Simulation summary

The O–Si complex (O_i–Si_Hf) in ferroelectric orthorhombic HfO2 (charge -1, spin 1/2, about C1 symmetry, nucleus: Hf with 8 O at 2.08 to 2.36 Å, 2.13 Å from the atom with the most spin) was studied in HSE06 hybrid DFT (remark: this charge is never the stable one; the electron may be partly the host's own; the isotropic part lacks core polarization), where its principal ¹⁷⁷Hf hyperfine value (smallest in size) equals -17.8 MHz, its principal ¹⁷⁷Hf hyperfine value (middle in size) equals -18.8 MHz and its principal ¹⁷⁷Hf hyperfine value (largest in size) equals -20.2 MHz.
Within HSE06 hybrid DFT, the Y–N complex (Y_Zr–N_O) in HfZrO4 (#7) (polar orthorhombic phase, Hf and Zr in alternate (001) planes, charge +3, spin 1/2, on the O site with 1 Hf and 2 Zr at a mean 2.11 Å, about C1 symmetry, nucleus: Hf with 6 O at 1.98 to 2.24 Å and 1 N at 2.25 Å, 2.25 Å from the atom with the most spin) (remark: the isotropic part lacks core polarization) is found to have a principal ¹⁷⁷Hf hyperfine value (smallest in size) of -3.83 MHz, a principal ¹⁷⁷Hf hyperfine value (middle in size) of -17.8 MHz and a principal ¹⁷⁷Hf hyperfine value (largest in size) of -19.5 MHz.
The P–N complex (P_Si–N_O) in tetragonal HfSiO4 (#141) (charge +1, spin 1/2, about Cs symmetry, nucleus: Hf with 7 O at 2.11 to 2.42 Å and 1 N at 2.32 Å, 2.32 Å from the atom with the most spin) was studied in HSE06 hybrid DFT (remark: the isotropic part lacks core polarization), where its principal ¹⁷⁷Hf hyperfine value (smallest in size) equals -13.9 MHz, its principal ¹⁷⁷Hf hyperfine value (middle in size) equals -14.4 MHz and its principal ¹⁷⁷Hf hyperfine value (largest in size) equals -15.9 MHz.